Calculated properties

Ra2LaBiO6 (R-3, no. 148) by r²SCAN -> volume 17.6 Å3/atom
Co5Ni (P4/mmm, no. 123) by r²SCAN -> volume 10.9 Å3/atom